Computed values

In$_5$GaSb$_6$ (space group C222), (010)-plane biaxial strain: +2%; MACE-MPA-0 (machine-learned potential); cell volume per atom: 35.5 Å3/atom
GeAs$_4$S$_7$ (space group P-3m1); rev-vdW-DF2; Hill-averaged shear modulus G$_H$: 29.69 GPa; Young's modulus (Voigt–Reuss–Hill average): 72.59 GPa; c$_{11}$: 123.2 GPa; c$_{12}$: 33.14 GPa; c$_{13}$: 20.77 GPa
Hg3Zn3S4Te2 (space group P3m1); PBEsol (remark: without LO-TO splitting); highest phonon wavenumber at q = 0 (without LO–TO splitting): 321 cm^-1
Hf3P4 (space group C2/m); SOGGA11; E$_f$: -1.24 eV per atom